First-principles data

aqueous oxidation of the Ge-H bond of Ge(GeH3)3-H (a cluster model of germanium) by H2O2 with F⁻, 3 extra explicit H2O, preassociated etchant at 1 mol/L, concerted oxidation by r²SCAN-D4/SMD//B3LYP-D4 (remark: this method missed its lab check) → Gibbs energy of the reactant complex relative to the separated reactants (25 °C) 19.0 kJ/mol, Gibbs energy of the transition state relative to the separated reactants (Ge-O forms, H-O forms, Ge-H breaks, O-O breaks and H transfer, 25 °C) 87.6 kJ/mol, Gibbs energy of the product complex relative to the separated reactants (25 °C) -328.5 kJ/mol
ZrSi2 in Cmcm, C49 structure, axes c < a < b, in tension along [100], other stresses relaxed by r2SCAN meta-GGA → strain energy (at 1% tensile strain) 1.0 meV/atom, strain energy (at 2.5% tensile strain) 6.4 meV/atom, strain energy (at 5% tensile strain) 24.5 meV/atom, strain energy (at 7.5% tensile strain) 53.0 meV/atom
InGaAs2, recoil event initiated on the indium sublattice, CuAu-type ordered zincblende, As_4 first-neighbour shell, 144 atoms, T = 0 K, direction about 3° from [111] and 2° to the closest bond, passing 0.1 Å from the As atom 2.6 Å ahead, one MD run with a 10.9 eV recoil by HSE06 on r²SCAN geometries (remark: not checked against measurements) → energy stored in the relaxed damage 5.66 eV
aqueous oxidation of the Si-Si bond of SiH(OH)-SiH2 in the ring SiH(OH)(SiH2)3 (a cluster model of amorphous silicon) by H2O2, concerted oxidation pathway, an alternative to the lowest one located, 3 additional explicit waters, etchant concentration 1 mol/L by LC-ωPBE-D3(BJ)/SMD//B3LYP-D4 (remark: this method missed its lab check) → Gibbs energy barrier at 25 °C (largest rise from the reactants or any minimum reached first) 95.8 kJ/mol